Calculated properties

Task: estimate the DFT (PBEsol) result for an orthorhombic Cd2OS(110) slab [Cmc2_1, no. 36] (7.0 Å film) (remark: doubtful: the cells may differ in a second way, such as a distortion that only some of them made, so their differences needn't come from the stated change).
Answer: ionization potential 6.00 eV

Q: What does hybrid DFT (HSE06) give for a monoclinic Ga2HgSe2(010) slab [C2/m, no. 12] (9.3 Å film)?
A: The ionization potential is 5.22 eV.

Q: What does DFT (r2SCAN) give for a 2D form of rhombohedral SnPS3 [R-3, no. 148] (3 layers)?
A: The ionization potential is 5.84 eV.

Q: What does HSE12s give for a 2D form of rhombohedral GeBi2S2Te2 [R3m, no. 160] (1 layer) (remark: doubtful)?
A: The ionization potential is 5.15 eV.

Q: What does hybrid DFT (HSE06) give for the (100) surface of MgZn2Se3 [I-4m2] (10.1 Å film)?
A: The ionization potential is 6.46 eV.

Q: What does GAM give for a trigonal ThFr2I6(0001) slab [P-3m1, no. 164] (13.7 Å film)?
A: The ionization potential is 5.73 eV.

Task: estimate the hybrid DFT (HSE06) result for the (11-20) surface of wurtsalt ZnZrN2 [P3m1] (9.8 Å film).
Answer: ionization potential 4.86 eV

Q: What does DFT (PBEsol) give for an alpha-quartz SiO2(0001) slab (7.3 Å film)?
A: The ionization potential is 8.50 eV.
In experiments on SiO2 (amorphous), the ionisation energy is 9.4 eV.